First-principles data

At the DFT-PBEsol level, Ge diffusion along the Σ11 [1-10] symmetric tilt boundary with a (113) boundary plane in fcc Rh (remark: the same calculation in r2SCAN missed its lab check) shows a migration energy of the substitutional germanium–rhodium vacancy complex along [1-10] of 1.13 eV, a migration energy of the substitutional germanium–rhodium vacancy complex along [33-2] of 1.75 eV, a barrier to germanium migration by an interstitial or interstitialcy mechanism along [1-10] of 2.13 eV and a barrier to germanium migration by an interstitial or interstitialcy mechanism along [33-2] of 2.13 eV.